Calculated properties

We ran G0W0@HSE06 on perovskite KVF$_3$ in No. 221 and found that its least direct gap within one spin by G0W0 from HSE06 is 5.91 eV, its splitting of the conduction edge between the spins by G0W0 from HSE06 is 0.00 eV, its band gap by G0W0 from HSE06 is 5.75 eV and its splitting of the valence edge between the spins by G0W0 from HSE06 is 0.00 eV.